## amorphous InGaZnO4, O atom (bonded to 1 In, 1 Ga and 2 Zn; 2.79 Å from the defect) at interstitial H (charge -1; as a hydroxyl; nearest metals Zn at 2.5 Å, Ga at 2.6 Å, Ga at 2.6 Å, Zn at 2.7 Å and In at 3.0 Å)
r2SCAN results
remark: not checked against measurements; a learned potential made the glass; it may ionize in a larger cell; metals trap two of the electrons, and in HSE06 such forms are almost never as stable as charge +1; includes a lasting rearrangement of the glass; without the cell's charged background, about 0.2 eV higher per unit of positive charge; with the core hole its sign may differ
O 1s binding energy shift without final-state effects, relative to the O average in the defect-free film: 0.24 eV
defect-induced initial-state shift in the O 1s binding energy of the same atom: 0.51 eV

## COOH* → CO* + OH* on Si-terminated TaSi₂(101̄2)
rev-vdW-DF2 results
remark: the surface itself rearranges
transition-state C–O bond length for the bond being broken: 1.53 Å
magnitude of the imaginary vibrational wavenumber at the saddle point, slab kept rigid: 137 cm⁻¹
net Bader charge of the adsorbate at the transition state: -1.05 e
ΔE_ZPE‡ for the forward reaction: -0.06 eV

## α-Al2O3 (space group R-3c), interstitial Cu, charge +2, spin 1/2, about Ci symmetry, nucleus: O with 4 Al at 1.91 to 2.07 Å and 1 Cu at 1.93 Å, 1.93 Å from the atom with the most spin, mean of 4 alike
r2SCAN on HSE06 geometries results
remark: in a test radical the isotropic part was over 25% off the all-electron value
a_iso(¹⁷O): -35.3 MHz
A_dip(¹⁷O) (A∥ = A_iso + 2A_dip): -16.5 MHz

## rock-salt magnesium monoxide, S_{O} center, spin magnetic moments of 0 and 1 μB in charge states +4 and +3, respectively
HSE06 results
remark: one charge is never the lowest (negative U); an unsure charge correction; such energies were too low in their lab check
vertical photoluminescence energy for electron capture at charge +4: 2.23 eV
E_abs for hole photoemission to the valence band from q = +4 (vertical): 4.31 eV